Calculated properties

Rh2O3(II)-type indium sesquioxide(1 0 0) surface, 12.0 Å thick by PBEsol -> surface energy σ 1.16 J/m^2
LaAsO3(0 0 1) surface [P21/m, monoclinic], 6.1 Å thick by PBEsol (remark: doubtful: it includes the strain energy of another functional's geometry) -> surface energy σ 0.51 J/m^2
CdZnS2(11-20) surface [P3m1, trigonal], 5.9 Å thick by LDA -> surface energy σ 0.53 J/m^2
Ni2GeSi(0 0 1) surface [P21/m, monoclinic], 11.5 Å thick by PET-OMat-S (machine-learned potential) -> surface energy σ 1.25 J/m^2
stishovite (silicon dioxide), (1 1 0) surface plane, 15.0 Å thick by PBE+D3 (remark: doubtful: it includes the strain energy of another functional's geometry) -> surface energy σ 1.65 J/m^2 [measured: SiO2 (amorphous): mean surface energy = 0.259 J/m² (296 K, surface in air, HF solution calorimetry)]
MgZnSe2(11-20) surface [R3m, rhombohedral], 16.6 Å thick by PBE -> surface energy σ 0.36 J/m^2
Re2SiGe [P21], (100) surface, 9.7 Å film by PBE -> surface energy σ 1.85 J/m^2
In2AlP2As(11-20) surface [P3m1, trigonal], 6.2 Å thick by RPBE (remark: doubtful: it includes the strain energy of another functional's geometry) -> surface energy σ 0.52 J/m^2
LiNiCdIn(1 1 0) surface [F-43m, cubic], 4.5 Å thick by PW91 (remark: doubtful: it includes the strain energy of another functional's geometry) -> surface energy σ 0.94 J/m^2
Au4Cu(10-11) surface [R-3m, rhombohedral], 5.0 Å thick by EAM (force field) -> surface energy σ 1.35 J/m^2 [measured: Cu0.2Au0.8 (alloy): mean surface energy = 1.14 J/m² (1123 K)]
Zr2InC MAX phase(10-10) surface, 14.4 Å thick by PBE (remark: doubtful: it includes the strain energy of another functional's geometry) -> surface energy σ 2.14 J/m^2
caesium telluride (Cs2Te) [Pnma, orthorhombic], (0 0 1) surface plane, 17.1 Å thick by PET-MAD-S 1.6 (machine-learned potential) -> surface energy σ 0.20 J/m^2